Simulation summary

| formula | space group | system | functional | remark | ΔE_rel at q = 0, initial geometry q = -1 [eV] | HR factor, q = 0, starting at the q = -1 geometry | effective mode energy in charge state 0, one-dimensional 0/-1 configuration coordinate [meV] | ΔE_rel at q = -1, initial geometry q = 0 [eV] | HR factor, q = -1, starting at the q = 0 geometry | effective mode energy in charge state -1, one-dimensional 0/-1 configuration coordinate [meV] |
|---|---|---|---|---|---|---|---|---|---|---|
| 4H-carborundum | #186 | Nb incorporated on the Si sublattice (NbSi), at the k site of Si, total magnetic moment 1 μ_B for q = 0 and 2 μ_B for q = -1 | hybrid DFT (HSE06) | such values missed their lab check | 0.37 | 8.9 | 34 | 0.34 | 8.4 | 33 |